Calculated properties

Formula  Space group  Functional  ε_elec from r2SCAN
orthorhombic LaBN2  Cmc21  DFT-r2SCAN  6.19
monoclinic Na2LiNbO4  P2/c  DFT-r2SCAN  3.42
orthorhombic SnP2Se6  Fdd2  DFT-r2SCAN  6.39
dolomite CaMg(CO3)2  -  DFT-r2SCAN  2.66